Calculated properties

compound & case & method & remark & single-point removal energy of neutral F with no geometry optimization [eV] \\
\hline
HF-modified H:Si(100)-(2×1) (2.5 added HF/nm², originally one H per dimer atom) & recoil ejection of F from the surface, 1.18 nm² slab at 0 K, outermost F launched along the outward normal, 1 bond to substrate Si & DFT (r2SCAN) & this method missed its lab check on differences between elements' cohesive energies & 6.64 \\